* GeSiO4 in P21: DFT (PBEsol) mean nearest-neighbour (NN) distance of silicon for a coordination number of 4 1.624 Å